{"formula": "O₁₁Sr₄V₄", "sg": "Pm, monoclinic", "xc": "r2SCAN+U", "crystallographic density Dx [g/cm3]": 5.13, "signed distance to the hull of all other phases (positive above) [meV/atom]": 31}